Computed values

1. InGaZnO4 (amorphous, low density, 4.75 g/cm³), O atom (bonded to 2 In and 2 Zn; 3.23 Å from the defect) at an O vacancy (charge 0; the missing O was bonded to 3 In and 1 Ga; nearest metals In at 2.0 Å, Ga at 2.0 Å, In at 2.2 Å, In at 2.5 Å and Zn at 3.5 Å): LAK on r2SCAN geometries (remark: such values missed their lab check; a learned potential made the glass; the sign means little, as η is near 1) ¹⁷O quadrupolar coupling constant C_Q 1.86 MHz
2. a-HfO2 (6.7 OH/nm²), N atom (bonded to 3 C; one of 2 alike) of intact adsorbed 1,3-dimethylimidazol-2-ylidene, adsorbate coverage of 0.84 per nm²: HSE06 ΔSCF on r2SCAN+rVV10 geometries (remark: its lab check passed, but had no case like this; one small patch, and a learned potential made the glass) N 1s XPS binding energy referred to the vacuum level of the surface before adsorption and calibrated to a single measured peak 405.75 eV
3. the gas-phase reaction WCl3(OH)3 → WCl2(OH)3 + Cl: ωB97M(2)//PBE0-D3(BJ) bond dissociation enthalpy (BDE) at 298 K 242.3 kJ mol⁻¹
4. α-quartz silicon dioxide, point defect C_Si, charge -1, spin 1/2, about C1 symmetry, nucleus: Si with 4 O at 1.61 to 1.63 Å, 2.63 Å from the atom with the most spin: HSE06 (remark: this charge is never the stable one) N↑ − N↓ in the atom's Voronoi cell 0.005 electrons, atomic s spin population ρ_s (PAW sphere) 0.002 electrons, atomic p spin population ρ_p (PAW sphere) 0.003 electrons, N_d↑ − N_d↓ in the atom's PAW sphere 0.001 electrons
5. Cu surface vacancy at the fcc Cu (311) surface, larger surface supercell with 165 sites in total, non-reconstructed: r2SCAN (remark: not checked against measurements) E_f (relative to bulk) 0.30 eV
6. shorted thin-film capacitor of wurtzite-structured AlN(0001) with O-terminated IrO2(100) as top and bottom electrodes, monodomain film of 8 cation layers, rutile IrO2 electrodes strained to the film lattice: TASK on r2SCAN+rVV10 geometries (remark: not checked against measurements; an electrode reconstructed; an interface reacted) internal electric field along the film normal (positive along the polarization) -1.7 MV/cm
7. O vacancy close to the o-Hf0.5Zr0.5O2(100)/a-SiO2 heterointerface, 1.8 Å into the orthorhombic Hf0.5Zr0.5O2 from interface 2, total charge +1, reaction: H in the O vacancy → the vacancy + H on a nearby anion: HSE06 (remark: one path at one site in one model; an end point may not be fully relaxed; may include a change elsewhere in the stack; not checked against measurements) energy of the transition state relative to the final state 0.98 eV
8. Ba-doped polar orthorhombic HfO2 (Pca2₁) with Ba on 3.12% of cation sites and charge-compensating vacancies on 1.56% of O sites, film orientation (111), biaxial strain 0%, alloy model: one Hf31BaO63 SQS, domain state: single, tensor axes: 1 = long axis, 3 = P direction from the fluorite reference: LDA (remark: not checked against measurements) elastic stiffness coefficient c11 (Voigt notation) 407 GPa, elastic stiffness coefficient c22 (Voigt notation) 379 GPa, elastic stiffness coefficient c33 (Voigt notation) 375 GPa, elastic stiffness coefficient c23 (Voigt notation) 127 GPa, elastic stiffness coefficient c13 (Voigt notation) 127 GPa, elastic stiffness coefficient c12 (Voigt notation) 158 GPa